Computed values

compound  space group  method  refraction index  birefringence Δn
Li3Sc(BO3)2  P-3  r2SCAN, of the electrons alone, at long wavelengths  1.727  0.072
SrNbO2N (strontium niobium oxynitride)  I4cm  r2SCAN, of the electrons alone, at long wavelengths  2.338  0.116
V4MoO13  Pm  r2SCAN, of the electrons alone, at long wavelengths  2.281  0.507
Lu(SeO3)F  P2_1/m  r2SCAN, of the electrons alone, at long wavelengths  1.703  0.229
SrZr4(AsO4)6  R-3  r2SCAN, of the electrons alone, at long wavelengths  1.748  0.002
OsSbS  P2_1/c  r2SCAN, of the electrons alone  4.024  0.185
BiTaO4 (bismuth orthotantalate)  C2/c  r2SCAN, of the electrons alone, at long wavelengths  2.350  0.196
LiAg2GaF6  Fm-3m  r2SCAN, of the electrons alone, at long wavelengths  1.640  0.000
MgZrF6 (magnesium fluorozirconate)  Fm-3m  r2SCAN, of the electrons alone, at long wavelengths  1.398  0.000
Rb2Si3O7  R-3m  r2SCAN, of the electrons alone, at long wavelengths  1.692  0.028
Rb2CaHf3O8  R-3m  r2SCAN, of the electrons alone, at long wavelengths  1.769  0.256
BaZrB2O6  Pmn2_1  r2SCAN, of the electrons alone, at long wavelengths  1.805  0.083